Calculated properties

YAgS2(100) surface (space group Pnma, orthorhombic), S-terminated, with Ag beneath, from the bulk band edges
functional: r2SCAN
ionization energy: 6.65 eV

2H-AuAlO2(10-11) surface, O-terminated, with Au (out of AuO) and Al beneath, from the bulk band edges
functional: r2SCAN
ionization energy: 5.68 eV

Ba2MnV2O8(OH) (space group P21/m), (10-1) surface, ending in BaO2 over 2 V, from the bulk band edges
functional: r2SCAN+U
ionization energy: 5.60 eV

BaCaAg2As2(10-11) surface (space group P-3m1, trigonal), terminated by a half-occupied layer of Ca, with Ag beneath, from the bulk band edges
functional: r2SCAN+rVV10
ionization energy: 2.54 eV

weberite-type Ca2Sb2O7(110) surface, terminated by a half-occupied layer of O, with O and 2 O beneath, from the bulk band edges
functional: r2SCAN
ionization energy: 7.20 eV

CrF3(01-12) surface (space group R-3c, rhombohedral), terminated by a half-occupied layer of F, with F and Cr beneath, from the bulk band edges
functional: HSE06
ionization energy: 10.61 eV

PtAsP (space group P213), (110) surface, ending in As over Pt2AsP, from the bulk band edges
functional: HSE06
ionization energy: 5.31 eV

Y2O2(CN2) (space group P-3m1), (10-10) surface, ending in half a plane of CN2 over YO, from the bulk band edges
functional: HSE06
ionization energy: 6.53 eV